We ran r2SCAN on Nd3Ni2In2Sn5 in Cmmm, No. 65 and found that its energy of formation is -0.6 eV per atom.
We ran HSE06 on YRhMoO6 in Pna2_1, No. 33 and found that its computed least direct gap is 1.97 eV.